Simulation summary

crystal	space group	theory	result
Si4Ge3C	Pm	DFT (PBE)	a-axis lattice constant 6.495 Å; lattice constant b 3.743 Å; unit-cell edge length c 6.581 Å; D_calc 3.764 g/cm^3; mean nearest-neighbor separation 2.210 Å; lattice angle β of the conventional cell 109.3 °
Li2Co12As7	P-6	DFT (PBE)	a-axis lattice constant 9.290 Å; unit-cell edge length c 3.590 Å